Calculated properties

Mg4HgPbSe4Te2 (Cm), under biaxial strain of +1.5% in the (010) plane by DD-RSH-CAM -> computed bandgap energy 1.9 eV